Calculated properties

compound & symmetry & system & theory & remark & result \\
\hline
rhombohedral Ni$_{2}$LiIO$_{6}$ & R3 & neutral I vacancy, 40-atom simulation cell & PBEsol & - & max. atomic spin moment m$_{s}$ 1.390 μB \\
hexagonal InK$_{6}$Te$_{4}$Cl & P6$_{3}$mc & Sb replacing Te (4-fold site), 1 in every 8 substituted & LDA & doubtful: it includes the strain energy of another functional's geometry & ΔE$_{sub}$ 2.13 eV \\
tetragonal Pt$_{2}$Ru (001) & I4/mmm & 11.7 Å slab & rev-vdW-DF2 & - & work function Φ 5.75 eV \\
Nb4Ni3PtSi8 & I-42m & - & r²SCAN & - & theoretical density 7.121 g/cc; average nearest-neighbor distance 2.456 Å; unit-cell parameter a 5.062 Å; cell parameter along the c axis 17.61 Å; Ni–neighbour distance averaged over the 8 closest atoms 2.432 Å; Pt–neighbour distance averaged over the 8 closest atoms 2.467 Å \\
orthorhombic Ni$_{2}$CaO$_{5}$ (100) & Pmmn & 5.4 Å slab & r²SCAN & - & average nearest-neighbor distance 1.729 Å; extent of the slab's atomic coordinates along the surface normal 4.100 Å; minimum interatomic distance 1.402 Å \\
orthorhombic VYO$_{3}$ (001) & Pnma & 5.2 Å slab & PBEsol & - & work function Φ 3.22 eV \\
orthorhombic CuC$_{2}$N$_{3}$ & Cmcm & Sc replacing Cu, 25% Sc doping & HSE06+D3(BJ) & - & computed largest gap near E$_{F}$ 1.757 eV; computed highest occupied to lowest unoccupied eigenvalue gap 0.000 eV \\
orthorhombic ordered Cd$_{0.5}$Hg$_{0.25}$Zn$_{0.25}$Se & Amm2 & Al replacing Cd, 1 in every 8 substituted & rev-vdW-DF2 & - & computed highest occupied to lowest unoccupied eigenvalue gap 0.000 eV \\